DFT results

BaLaSr2Zn (Cmcm) by SevenNet-l3i5 (machine-learned potential) → volume per atom 43.3 Å³/atom